Within DFT (PBEsol), RuNiAl2 (space group P4/mmm) is found to have a density of states within about 0.4 eV of the Fermi level of 0.370 states/eV per atom.

Within DFT (PBEsol), an iron substitutional on tungsten in ThWB4 (space group No. 65) (site fraction 1/4) is found to have a density of states within about 0.4 eV of the Fermi level of 0.355 states/eV per atom, a spin polarisation near the Fermi level of 4.53 %, a net spin moment of the cell of 2.495 μB and a largest spin moment on one atom of 1.783 μB.

In3AsSb2 (space group P-3m1) was studied in DFT (PBEsol), where its density of states within about 0.4 eV of the Fermi level equals 0.481 states/eV per atom.

HfPtSe4 (space group No. 164) was studied in DFT-LDA, where its density of states within about 0.4 eV of the Fermi level equals 0.153 states/eV per atom.

A neutral cadmium-on-tellurium antisite defect (next to 3 Ni and 3 Ti) in a sheet of CdNiTiTe4 (28 atoms/cell) was studied in DFT (PBE), where its density of states within about 0.4 eV of the Fermi level equals 0.807 states/eV per atom and its spin polarisation near the Fermi level equals 6.08 %.

Co10AgPd3 (space group No. 6) was studied in DFT (PBE), where its density of states within about 0.4 eV of the Fermi level equals 1.051 states/eV per atom, its spin polarisation near the Fermi level equals -68.09 %, its largest spin moment on one atom equals 1.853 μB and its energy of mixing from Co5Pd2 and Co5Ag2 in the R-3m structure equals 3.364 meV/atom.

Within DFT (PBE), a neutral germanium-site vacancy in A15 triniobium germanide (32 atoms/cell) is found to have a density of states within about 0.4 eV of the Fermi level of 1.129 states/eV per atom.

A niobium substitutional on zirconium in C15 ZrCo2 (space group No. 227) (with 12.5% niobium) was studied in DFT (PBEsol), where its density of states within about 0.4 eV of the Fermi level equals 1.269 states/eV per atom.

A neutral iridium-site vacancy in Li2IrIn (space group No. 216) (32 atoms/cell) was studied in PW91, where its density of states within about 0.4 eV of the Fermi level equals 0.345 states/eV per atom.

Within DFT (PBEsol), a neutral Cu vacancy (next to 4 Al and 4 Cu) in NiCu2Al (space group F-43m) (32-atom cell) is found to have a density of states within about 0.4 eV of the Fermi level of 0.411 states/eV per atom.

Within r2SCAN meta-GGA, an iridium substitutional on cobalt in MnFe6Co (space group No. 123) (site fraction 1/4) is found to have a density of states within about 0.4 eV of the Fermi level of 0.730 states/eV per atom, a spin polarisation near the Fermi level of -30.11 %, a net spin moment of the cell of 81.17 μB and a largest spin moment on one atom of 2.961 μB.

La substituting for Th in ThSi2 (space group I41/amd) (25% La) was studied in AM05, where its density of states within about 0.4 eV of the Fermi level equals 0.646 states/eV per atom.

Within DFT (PBE), SrCa2La (space group No. 123) is found to have a density of states within about 0.4 eV of the Fermi level of 1.481 states/eV per atom, a shear modulus (Hill average) of 12.02 GPa and a Young's modulus (Hill average) of 30.51 GPa.

Zr3NbN4 (space group Cmmm) was studied in r2SCAN meta-GGA, where its density of states within about 0.4 eV of the Fermi level equals 0.352 states/eV per atom.

Within DFT (PBE), a neutral native hafnium interstitial in Hf4C3N (space group No. 221) (32 atoms/cell) is found to have a density of states within about 0.4 eV of the Fermi level of 0.247 states/eV per atom.

MgCu2-type ZrV2 was studied in DFT (PBEsol), where its density of states within about 0.4 eV of the Fermi level equals 1.720 states/eV per atom.

NbSiC2 (space group No. 156) was studied in DFT (PBE) (remark: doubtful), where its density of states within about 0.4 eV of the Fermi level equals 0.457 states/eV per atom.

Within vdW-DF, a germanium substitutional on silicon (site 2 of 4) in Ti3IrSi4 (space group No. 6) (with 12.5% germanium) (remark: doubtful: the average over energy may be far from the value at the Fermi level itself, and can even change the other way) is found to have a density of states within about 0.4 eV of the Fermi level of 0.555 states/eV per atom.

Within DFT (PBE), WMoGeSi3 (space group No. 6) is found to have a density of states within about 0.4 eV of the Fermi level of 0.154 states/eV per atom.

TaNbN (space group No. 156) was studied in r2SCAN meta-GGA, where its density of states within about 0.4 eV of the Fermi level equals 0.414 states/eV per atom.

A sulfur substitutional on nitrogen in Ti4C3N (space group No. 221) (site fraction 1/4) was studied in DFT (PBE), where its density of states within about 0.4 eV of the Fermi level equals 0.272 states/eV per atom.

Within DFT (PBE), Zr2CN (space group No. 166) is found to have a density of states within about 0.4 eV of the Fermi level of 0.248 states/eV per atom.

A neutral platinum-site vacancy in TiPtSe4 (space group No. 164) (24 atoms/cell) was studied in GFN1-xTB (tight binding) (remark: doubtful: it relaxed to a cell whose proportions differ from the given one's by over 8%), where its density of states within about 0.4 eV of the Fermi level equals 1.085 states/eV per atom.

AsP3 (space group No. 166) was studied in DFT-LDA, where its density of states within about 0.4 eV of the Fermi level equals 0.172 states/eV per atom, its energy of mixing from As and P in the R-3m structure equals 40.85 meV/atom and its Poisson's ratio (Hill average) equals 0.180.

Si3C (space group No. 115) was studied in r2SCAN meta-GGA, where its density of states within about 0.4 eV of the Fermi level equals 0.090 states/eV per atom.

Within DFT (PBE), a two-dimensional (2D) nanosheet of ordered NbS0.5Te1.5 is found to have a density of states within about 0.4 eV of the Fermi level of 0.684 states/eV per atom.

Within r2SCAN meta-GGA, B27-titanium monoboride is found to have a density of states within about 0.4 eV of the Fermi level of 0.486 states/eV per atom.

A manganese substitutional on titanium (site 2 of 3) in Ti4Nb3Al9 (space group No. 123) (site fraction 1/8) was studied in DFT (PBEsol), where its density of states within about 0.4 eV of the Fermi level equals 0.620 states/eV per atom, its spin polarisation near the Fermi level equals -3.91 %, its net spin moment of the cell equals 2.029 μB and its largest spin moment on one atom equals 2.515 μB.

Within revPBE, a neutral tantalum-on-zirconium antisite defect in ZrTaN2 (space group No. 187) (36 atoms/cell) is found to have a density of states within about 0.4 eV of the Fermi level of 0.341 states/eV per atom.

Neutral copper in an interstitial position in Si3CGe2 (space group No. 156) (24 atoms/cell) was studied in DFT (PBE), where its density of states within about 0.4 eV of the Fermi level equals 0.167 states/eV per atom.

Within LAK, Sn2Si4C5Ge (space group No. 8) is found to have a density of states within about 0.4 eV of the Fermi level of 0.037 states/eV per atom.

Within DFT (PBE), a neutral antimony-site vacancy in CuPt-ordered GaAs0.5Sb0.5 (space group No. 160) (28 atoms/cell) (remark: doubtful) is found to have a density of states within about 0.4 eV of the Fermi level of 0.136 states/eV per atom.